Compound, System, Functional, Remark, Result
tungsten substituted for silicon at the (113) twin boundary in C54-structured TiSi2, "Γ = 1/0.72 atoms/nm², orthorhombic axes labelled so that a < b < c", PBEsol, not checked against measurements, "ΔE_seg for the lowest-energy segregation site, bulk TiSi2 substitutional reference (negative = attractive) -1.77 eV"
4H-CSi, "N_C–B_C center, 4H polytype, charge +1, spin 1/2, on the hexagonal site of C and the quasi-cubic site of C, about C1 symmetry, nucleus: B with 4 Si at 1.92 to 2.00 Å, part of the defect and with the most spin", HSE06, -, C_Q(¹¹B) 1.98 MHz; asymmetry parameter η 0.22; net spin within the atom's Voronoi cell 0.324 electrons; PAW-sphere s spin population of the atom 0.009 electrons; p-orbital spin population in the atom's PAW sphere 0.187 electrons